Simulation summary

formula, space group, functional, formation energy per atom [eV atom⁻¹], experimental value
monoclinic BLiO2, "P2_1/c, no. 14", PBEsol, -2.4, "formation enthalpy = -1032.2 kJ/mol, or -2.6745 eV/atom (298.15 K)"